At the r²SCAN+rVV10 level, Ni2TeS2 (No. 1) shows a theoretical band gap of 0.00 eV.

At the HSE06 level, Li2CoP4O12 (No. 62) shows a theoretical band gap of 5.02 eV.